Calculated properties

We ran HSE06 on monoclinic ordered GeSe0.75S0.25 (Pm) (remark: doubtful: it includes the strain energy of another functional's geometry) and found that its energy of mixing from GeSe and GeS in the Pnma structure is 4.329 meV/atom.
When orthorhombic ordered GeSe0.5S0.5 (Pmc2_1) is calculated with r2SCAN (remark: doubtful: it includes the strain energy of another functional's geometry), the energy of mixing from GeSe and GeS in the Pnma structure is 5.588 meV/atom.